Compound & Space group & System & Functional & Remark & Result \\
\hline
amorphous HfO$_{2}$ with 6.7 F/nm² & - & reaction Hf(Me2amd)2* + F* + H(Me2amd)(g) → Hf(Me2amd)3* + HF(g) (Me2amd = N,N'-dimethylacetamidinate) at a top Hf atom (originally bonded to 5 F and 1 O), in-plane supercell area: 1.19 nm2 & rev-vdW-DF2//r2SCAN+rVV10 & not checked against measurements; a state may be metastable; crowded by its periodic images; one patch of a glass that a learned potential made; the surface is metastable, as it has a lower form & energy change on ligand uptake 0.25 eV \\
the gas-phase ion-pair formation e⁻ + AsS → As⁺ + S⁻ + e⁻ & - & - & PBE0-D3(BJ)//ωB97X-D3(BJ) & not checked against measurements; an atom's spin-orbit lowering may be too small & thermodynamic threshold (T = 0 K) 11.75 eV \\
gas-phase electron-impact dissociative ionization e + GaH$_{2}$(OH$_{2}$) → GaH$_{2}$⁺ + H$_{2}$O + 2e & - & - & PBE0-D3(BJ)//ωB97X-D3(BJ) & not checked against measurements & thermodynamic threshold (T = 0 K) 7.42 eV \\
clean (001) face of TiSi$_{2}$ in the C54 structure & - & surface Si atom (bonded to 3 Si and 4 Ti, and to C of the adsorbate; 0.1 Å above the adsorbate-free surface's top heavy atom; one of 2 alike) beside intact adsorbed thiophene, surface coverage 0.64 nm⁻² & r2SCAN on r2SCAN+rVV10 geometries & the thin slab distorts; the surface is metastable, as it has a lower form & ground-state Bader charge of Si 0.17 e; final-state partial charge on Si from Bader analysis, including the charge of the core hole -0.53 e \\
interfacial C in the Mo(110)/N-TaN(0001) coincidence interface (N-terminated TaN, WC structure type) & - & 1 solute per 1.05 nm², 15:14 surface unit cell match, twist angle 0.4°, TaN strain 1.4% and -0.7% & r2SCAN & this method missed its lab check; an idealized interface, with no sites tried inside the TaN; the fracture surfaces are metastable & solute-induced change in the work of separation per solute atom in the Rice-Wang model, solute on the TaN side after fracture (negative = embrittling) 1.68 eV; solute-induced change in the work of separation per unit area, with the solute left on the TaN fracture surface 0.26 J/m2 \\
the gas-phase dissociative electron attachment e⁻ + GeMe3 → GeMe2 + CH3⁻ & - & - & r2SCAN-D4//ωB97X-D3(BJ) & not checked against measurements; a structure keeps a stray imaginary mode & thermodynamic threshold (T = 0 K) 2.19 eV \\
bare (110) face of tungsten & - & reaction [S]* + MoCp2H2 → H* + [S]MoH(C5H5)2* (MoCp2H2 = bis(cyclopentadienyl)dihydridomolybdenum) at a full inhibitor layer of butanethiol (bound by BuSH → C4H9* + S* + ½ H2; 2.7 per nm²), 1.48 nm² periodic slab model & rev-vdW-DF2//r2SCAN+rVV10 & not checked against measurements & reaction energy from the separated reactants to the adsorbed products 0.29 eV; overall energy change of reaction from isolated reactants to isolated products 2.97 eV \\
beta-Ga$_{2}$O$_{3}$ & - & substitutional N impurity at the O site, threefold-coordinated O site with two tetrahedral Ga neighbors, neutral charge state, 1 unpaired electron, defect concentration 1 × 10²⁰ cm⁻³ & HSE06 (partly with r2SCAN force constants) + T-matrix and Boltzmann transport & the same calculation in r2SCAN missed its lab check; leaves out scattering by the defect's spin or reorientation & average phonon-defect relaxation rate 1/τ at 1.5 THz, force-constant change only 0.087 ns⁻¹; average phonon-defect relaxation rate 1/τ at 2 THz, force-constant change only 0.30 ns⁻¹; average phonon-defect relaxation rate 1/τ at 3 THz, force-constant change only 1.3 ns⁻¹; average phonon-defect relaxation rate 1/τ at 4 THz, force-constant change only 6.1 ns⁻¹; average phonon-defect relaxation rate 1/τ at 6 THz, force-constant change only 18 ns⁻¹ \\
gaseous Rh(allyl) & - & name: (allyl)rhodium & ωB97M-V//ωB97X-D3(BJ) & more diffuse functions might bind the anion more & E(anion, optimized) − E(anion, neutral geometry) 0.00 eV \\
Al(CH$_{3}$)Cl(ads) → AlCl(ads) + CH$_{3}$(ads) on mixed-terminated (Al/Ir) IrAl(110) & - & - & optB88-vdW//rev-vdW-DF2 & the same calculation in rev-vdW-DF2 missed its lab check; no saddle was found on the path & proposed-path barrier height above the adsorbed initial state 0.49 eV \\
peroxide state of self-trapped holes (charge +2) in amorphous In-Ga oxide with cation ratio In:Ga = 3:1 & - & Fermi level at the conduction band minimum, against the perfect film & r2SCAN & a learned potential made the glass; not checked against measurements, and a related check on crystals missed & standard deviation over sites at the top of the valence band of the formation energy (charge +2) 0.25 eV \\
near-interface Si dangling bond backed by three O, SiO$_{2}$ on Si(110) & - & 4.3 Å into the amorphous SiO2 from interface 2, total charge 0, reaction: Si• + H2 → Si-H + H & r2SCAN+rVV10 & one path at one site in one model; the reactants have a lower arrangement; the products have a lower arrangement; the same calculation in HSE06 missed its lab check & ΔE = E$_{final}$ − E$_{initial}$ 0.17 eV \\
amorphous SiO2 with 4.1 OH per nm² & - & etch step (*O)2SiF2 + HF(g) + H2O(g) → (*O)SiF3 + *OH + H2O(g) (HF breaking the Si-O back bond, with H2O as the proton's relay; once the site has reacted with 1 HF), at a site where one Si atom starts bonded to F at 1.57, F at 1.58, O at 1.59, O at 1.61 Å, 1.45 nm² cell & r2SCAN+rVV10 & not checked against measurements; one patch of a glass that a learned potential made; one site of one small amorphous model; the surface is metastable, as it has a lower form & ΔE$_{co}$-ads of the two molecules prior to reaction (negative means binding) -1.42 eV; ΔE$_{r}$ from isolated reactants to desorbed products -0.66 eV; ΔE from separated reactants to adsorbed products, prior to desorption -1.20 eV; product desorption energy 0.53 eV \\
bare (111) face of copper & - & reaction Hf(NEtMe)4 → Hf(NEtMe)3* + NEtMe* (Hf(NEtMe)4 = tetrakis(ethylmethylamido)hafnium) at a full inhibitor layer of acetylacetone (enol) (bound by Hacac → C5H7O2* + ½ H2; 2.7 per nm²), 1.48 nm² supercell, gas pressure 10 Pa & transition-state theory on r2SCAN+rVV10 & not checked against measurements; from a constrained structure, not a true saddle; the inhibitors move aside, over an unknown barrier; the top may be a constrained point on the way into the layer; with estimated vibrations & Arrhenius E$_{a}$ of the reaction from the adsorbed state at 250 °C 1.08 eV; log10 A (s⁻¹), reaction from the adsorbed state, 250 °C 13.1; log10[k(250 °C)/s⁻¹] for the adsorbed precursor state reacting 2.7; log10 of the probability of reaction per gas-surface collision at 250 °C -6.7 \\
NO/CoSi$_{2}$(111) adlayer system with Si termination & - & periodic surface cell of 1.12 square nanometres & rev-vdW-DF2 & the surface itself rearranges; at best metastable in rev-vdW-DF2 & work function Φ at 8.1 nm⁻² 5.96 eV; mean net charge per adsorbate from Bader analysis, coverage 8.1 per nm² -2.07 e \\
rutile-structured TiO$_{2}$ with 1 magnesium substituted for titanium and 1 missing oxygen atom per 8 formula units & - & most stable configuration found, (001)-oriented film, +2% in-plane biaxial strain, P1 symmetry & PBEsol & not checked against measurements & ΔE$_{strain}$ relative to the unstrained structure 21.0 meV per formula unit; average biaxial stress (+ tensile, − compressive) 5.1 GPa \\
the reaction SiO* → O* + Si* on Si-terminated MnP-type RhSi(011) (axes b < a < c) & - & - & rev-vdW-DF2 & this method missed its lab check & energy barrier for the surface reaction from the adsorbed initial state 1.27 eV; TS energy vs. gas-phase reactant -1.72 eV \\
SnS-structured monolayer SnTe & - & ε$_{xx}$ = ε$_{yy}$ = -2%, geometry optimized from a polar structure & PBEsol & not checked against measurements; it has no polar well & valence band edge E$_{v}$ relative to the vacuum above the top surface -3.718 eV; vacuum-aligned CBM (top-side vacuum reference) -3.303 eV \\
pair of neutral Mg atoms in vacuum & - & lowest electronic state found, classical scattering by the repulsive part of the potential, Mg striking Mg at rest, by laboratory energy & scalar-relativistic r2SCAN & not checked against measurements & nuclear stopping power per unit atomic number density at 200 eV 239 eV Å²; nuclear stopping power per unit atomic number density at 600 eV 398 eV Å²; nuclear stopping power per unit atomic number density at 2000 eV 533 eV Å²; nuclear stopping power per unit atomic number density at 6000 eV 635 eV Å² \\
InGaZnO$_{4}$ (amorphous) & - & Zn atom (bonded to 4 O at 1.93 to 2.18 Å), non-defective cell, melt-quench realization 1 & r2SCAN with semicore states & such values missed their lab check; a learned potential made the glass & ⁶⁷Zn C_Q 24.6 MHz \\
Si(100)-(2×1) with two H per dimer, one on each dimer atom & - & dichlorobis(cyclopentadienyl)hafnium adsorbed, 1.18 nm² periodic slab model & HSE06-D3(BJ)//r2SCAN+rVV10 & not checked against measurements & adsorption energy of the intact molecule, negative when bound -0.75 eV \\
polar orthorhombic (Pca21) Hf$_{0.5}$Zr$_{0.5}$O$_{2}$ with Sc on 3.12% of the cation sites and P on 3.12% of the cation sites & - & stress-free, Hf$_{15}$Zr$_{15}$ScPO$_{64}$ SQS supercell, one configuration & r2SCAN+rVV10 & - & average Bader charge of Sc 2.13 e; average Bader charge of Hf 2.73 e; average Bader charge of Zr 2.69 e; average Bader charge of P 3.83 e; average Bader charge of O -1.36 e \\
Si-terminated IrSi(011) slab with one Pt atom substituted for Si in its uppermost atomic plane & - & indexed with b < a < c & r2SCAN+rVV10 on rescaled rev-vdW-DF2 geometries & the same calculation in rev-vdW-DF2 missed its lab check on pure metals; reference state: a whole plane shifted sideways, so it may depend on the slab's size & ΔE$_{seg}$ (this site minus the equivalent site at 4.5 Å depth) -1.07 eV \\
a-HfO$_{2}$/a-InGaZnO$_{4}$ interface with a nearby oxygen vacancy & - & 1.1 Å into the amorphous HfO2 from interface 1, total charge 0, reaction: the O vacancy + H2 → 2 H on its cations & r2SCAN & one path at one site in one model; may include a change elsewhere in the stack; not checked against measurements & ΔE$_{FS}$ vs. neutral site + H$_{2}$(g) -1.64 eV \\
O replacing N in the TaN(001) / a-SiO$_{2}$ / TaN(001) stack with 4.0 O atoms per nm² in excess & - & electrode plane in contact with the oxide, interface 1, first shell of 5 Ta, defect coverage 8.0×10¹³ cm⁻² & HSE06 & one site in one model & Bader charge on O -1.42 e \\
wurtzite GaN & P63mc & interstitial O, charge -2 & r2SCAN & - & Ga Bader charge (mean of 3 atoms, 1.9 Å from defect centre) 1.70 e; N Bader charge (mean of 3 atoms, 2.4 Å from defect centre) -1.59 e; Ga Bader charge (mean of 3 atoms, 2.5 Å from defect centre) 1.63 e; N Bader charge (mean of 3 atoms, 2.5 Å from defect centre) -1.62 e; Ga Bader charge (mean of 3 atoms, 3.8 Å from defect centre) 1.61 e \\
gaseous W(CO)3(PH3)⁺ & - & doublet, cation of: tricarbonyl(phosphine)tungsten & ωB97X-D3(BJ) & - & minimum W–C distance between central atom and ligand 1.959 Å; longest W–C distance from the central atom to a ligand 2.081 Å; distance between the tungsten and phosphorus atoms 2.519 Å; narrowest C–W–C angle 81 deg; maximum C-W-C angle 95 deg; C-W-P bond angle (min.) 88 deg \\
H-covered 4H-SiC(11-20) & - & reaction SiH2(g) + H* → SiH3* (insertion in a surface bond) at a surface Si atom, 1.07 nm² cell & r2SCAN+rVV10 & - & ZPE correction to the activation barrier, relative to the adsorbed state -0.02 eV \\
yttrium palladium germanide (YPd$_{2}$Ge) & No. 62 & structure relaxed with r2SCAN, axes chosen so that a > b > c & r2SCAN+SOC + Boltzmann transport with a constant mean free path & the same calculation in r2SCAN missed its lab check; so anisotropic that a polycrystal's value can lie far from the mean & low-field ordinary Hall constant at 295 K for a field applied along the a direction (positive if hole-like) -1.86 ×10⁻¹⁰ m³/C; weak-field ordinary Hall coefficient at 295 K with the magnetic field along the b axis 3.61 ×10⁻¹⁰ m³/C; low-field ordinary Hall coefficient R$_{H}$ at 295 K for B ∥ c -12.4 ×10⁻¹⁰ m³/C; orientationally averaged weak-field ordinary Hall coefficient at 295 K -3.56 ×10⁻¹⁰ m³/C \\
reaction MoH2Cp2* → MoH2(cyclo[CCHCHCHCH])(Cp)* + H* on Mo(110) precovered with 1.7 (Cp) per nm² & - & periodic surface cell of 1.75 square nanometres & rev-vdW-DF2 & this method missed its lab check on clean surfaces' barriers; the clean surface's value is doubtful & TS energy shift, covered minus clean surface, gas-referenced 0.46 eV \\
single Ni atom on freestanding 1H-WSe$_{2}$ monolayer with one Se vacancy in the top Se layer & - & - & rev-vdW-DF2 on r2SCAN+rVV10 geometries & the same calculation in r2SCAN+rVV10 missed its lab check; the path crosses beside the opening & saddle-point energy for permeation relative to the free atom -1.59 eV; ΔE$_{TS}$ for passing through the sheet (ref. adatom on pristine sheet) 1.19 eV \\
the gas-phase reaction CrO2 → CrO + O & - & - & a collision-limit estimate on ωB97M(2)//PBE0-D3(BJ) & not checked against measurements & log₁₀ of the upper-bound high-pressure-limit rate coefficient in s⁻¹ at 200 °C -45.2; log₁₀ of the upper-bound high-pressure-limit rate coefficient in s⁻¹ at 300 °C -34.4; log₁₀ of the upper-bound high-pressure-limit rate coefficient in s⁻¹ at 400 °C -26.8 \\